First-principles data

hexagonal InN (P63mc) with O substituting for 6.25% of the N atoms (2.0×10²¹ cm⁻³) (periodic array of neutral dopants, at the undoped r2SCAN lattice, no spin-orbit coupling) was studied in LAK on r2SCAN geometries (remark: not checked against measurements), where its shift of the valence band maximum on doping, referenced to the host atomic cores equals -0.072 eV, its spectral weight retained by the valence band edge equals 88 %, its O character at the top of the valence band equals 0.5 %, its ΔE_C on doping (host-core aligned) equals -0.260 eV, its retained spectral weight at the conduction band minimum (CBM) equals 96 % and its CBM weight on O equals 2.4 %.
Within TASK on r2SCAN+rVV10 geometries, W-doped 2H-MoTe₂ (P63/mmc) with 4.17% of Mo sites substituted (5.4×10²⁰ cm⁻³) (bulk layered crystal, periodic array of neutral dopants, at the undoped r2SCAN+rVV10 lattice, no spin-orbit coupling) (remark: not checked against measurements) is found to have a shift of the valence band maximum on doping, referenced to the host atomic cores of -0.001 eV, a spectral weight retained by the valence band edge of 100 %, a W character at the top of the valence band of 2.3 %, a ΔE_C on doping (host-core aligned) of 0.003 eV, a retained spectral weight at the conduction band minimum (CBM) of 98 % and a CBM weight on W of 1.6 %.
MgZnO₂ (Pmc21) with 6.25% of the Mg sites occupied by W (1.3×10²¹ cm⁻³) (ordered alloy, periodic array of neutral dopants, at the undoped r2SCAN lattice, site symmetry m, no spin-orbit coupling) was studied in DFT-r2SCAN (remark: not checked against measurements; another form is close in energy, and other methods may prefer it), where its shift of the valence band maximum on doping, referenced to the host atomic cores equals -0.038 eV, its spectral weight retained by the valence band edge equals 86 %, its W character at the top of the valence band equals 0.2 % and its energy of the minority-spin valence band edge relative to the majority-spin edge equals 0.005 eV.
Within HSE06 on r2SCAN geometries, β-Ga2O3 (C2/m) with Re on 4.17% of the Ga sites (1.6×10²¹ cm⁻³) (periodic array of neutral dopants, site beside 6 O, at the undoped r2SCAN lattice, site symmetry m, no spin-orbit coupling) (remark: not checked against measurements) is found to have a shift of the valence band maximum on doping, referenced to the host atomic cores of -0.034 eV, a spectral weight retained by the valence band edge of 98 %, a Re character at the top of the valence band of 0.1 %, an energy of the minority-spin valence band edge relative to the majority-spin edge of 0.038 eV, a ΔE_C on doping (host-core aligned) of 0.123 eV and a retained spectral weight at the conduction band minimum (CBM) of 85 %.
Within LAK on r2SCAN geometries, the Ia-3 phase of In₂O₃ with thallium incorporated at 1.56% of its indium sites (4.8×10²⁰ dopants per cm³) (periodic array of neutral dopants, site beside 6 O, at the undoped r2SCAN lattice, site symmetry 2, no spin-orbit coupling) (remark: not checked against measurements; another form is close in energy, and other methods may prefer it) is found to have a shift of the valence band maximum on doping, referenced to the host atomic cores of 0.004 eV, a spectral weight retained by the valence band edge of 99 %, a Tl character at the top of the valence band of 0.9 %, a ΔE_C on doping (host-core aligned) of -0.040 eV, a retained spectral weight at the conduction band minimum (CBM) of 99 % and a CBM weight on Tl of 2.4 %.
Within TASK on r2SCAN geometries, Fd-3m Si_(1−x)N_x with x = 0.463% (2.3×10²⁰ substitutional N atoms per cm³) (periodic array of neutral dopants, at the undoped r2SCAN lattice, site symmetry 3m, no spin-orbit coupling) (remark: not checked against measurements; another form is close in energy, and other methods may prefer it) is found to have a shift of the valence band maximum on doping, referenced to the host atomic cores of -0.006 eV, a spectral weight retained by the valence band edge of 93 %, a N character at the top of the valence band of 0.6 %, an energy of the minority-spin valence band edge relative to the majority-spin edge of -0.013 eV, a ΔE_C on doping (host-core aligned) of -0.002 eV and a retained spectral weight at the conduction band minimum (CBM) of 81 %.
Within LAK on r2SCAN geometries, carbon-doped BP (F-43m) with a dopant concentration of 6.7×10²⁰ atoms/cm³ (1.56% of the boron replaced) (periodic array of neutral dopants, at the undoped r2SCAN lattice, no spin-orbit coupling) (remark: not checked against measurements) is found to have a shift of the valence band maximum on doping, referenced to the host atomic cores of -0.035 eV, a spectral weight retained by the valence band edge of 99 %, a C character at the top of the valence band of 0.5 %, a ΔE_C on doping (host-core aligned) of -0.107 eV, a retained spectral weight at the conduction band minimum (CBM) of 79 % and a CBM weight on C of 3.7 %.
Within HSE06 on r2SCAN geometries, BP (F-43m) with Be on 3.12% of the B sites (1.3×10²¹ cm⁻³) (periodic array of neutral dopants, at the undoped r2SCAN lattice, no spin-orbit coupling) (remark: not checked against measurements) is found to have a shift of the valence band maximum on doping, referenced to the host atomic cores of 0.198 eV, a spectral weight retained by the valence band edge of 94 %, a Be character at the top of the valence band of 2.9 %, a ΔE_C on doping (host-core aligned) of 0.089 eV, a retained spectral weight at the conduction band minimum (CBM) of 98 % and a CBM weight on Be of 0.8 %.
Within LAK on r2SCAN+rVV10 geometries, γ-InSe (R3m) with Zn on 6.25% of the In sites (1.1×10²¹ cm⁻³) (bulk layered crystal, periodic array of neutral dopants, site beside 3 Se and 1 In (in its layer's lower half, along z), at the undoped r2SCAN+rVV10 lattice, site symmetry 3m, no spin-orbit coupling) (remark: not checked against measurements; another form is close in energy, and other methods may prefer it) is found to have a shift of the valence band maximum on doping, referenced to the host atomic cores of 0.182 eV, a spectral weight retained by the valence band edge of 92 %, a Zn character at the top of the valence band of 2.4 %, an energy of the minority-spin valence band edge relative to the majority-spin edge of 0.153 eV, a ΔE_C on doping (host-core aligned) of 0.088 eV and a retained spectral weight at the conduction band minimum (CBM) of 96 %.
Within LAK on r2SCAN geometries, P6_3mc GaN with a substitutional Sc_Ga concentration of 6.1×10²⁰ cm⁻³ (1.39% of Ga sites) (periodic array of neutral dopants, at the undoped r2SCAN lattice, no spin-orbit coupling) (remark: not checked against measurements) is found to have a shift of the valence band maximum on doping, referenced to the host atomic cores of -0.026 eV, a spectral weight retained by the valence band edge of 99 %, a Sc character at the top of the valence band of 0.4 %, a ΔE_C on doping (host-core aligned) of 0.031 eV, a retained spectral weight at the conduction band minimum (CBM) of 99 % and a CBM weight on Sc of 0.2 %.
c-Ge (Fd-3m) at a substitutional V doping level of 6.8×10²⁰ cm⁻³ (atomic fraction 1.56%) (periodic array of neutral dopants, at the undoped r2SCAN lattice, no spin-orbit coupling, conduction band edge taken at L) was studied in HSE06 on r2SCAN geometries (remark: not checked against measurements), where its shift of the valence band maximum on doping, referenced to the host atomic cores equals -0.063 eV, its spectral weight retained by the valence band edge equals 86 %, its V character at the top of the valence band equals 7.6 %, its ΔE_C on doping (host-core aligned) equals 0.080 eV, its retained spectral weight at the conduction band minimum (CBM) equals 88 % and its CBM weight on V equals 0.4 %.
Within DFT-r2SCAN, P-4m2 Si₃Ge with 3.8×10²⁰ Tl atoms/cm³ occupying 1.04% of the Si positions (ordered alloy, periodic array of neutral dopants, site beside 2 Si and 2 Ge, at the undoped r2SCAN lattice, site symmetry mm2, no spin-orbit coupling) (remark: not checked against measurements; another form is close in energy, and other methods may prefer it) is found to have a shift of the valence band maximum on doping, referenced to the host atomic cores of 0.160 eV, a spectral weight retained by the valence band edge of 76 %, a Tl character at the top of the valence band of 7.2 %, a ΔE_C on doping (host-core aligned) of 0.022 eV, a retained spectral weight at the conduction band minimum (CBM) of 98 % and a CBM weight on Tl of 0.4 %.